DFT results

In₂PSb [I-42d, tetragonal] by DFT-HSE06 => computed band gap 0.70 eV
BeHg₄Se₅ [I-4, tetragonal], under biaxial strain of -2% in the (001) plane by PBE0 => computed band gap 1.14 eV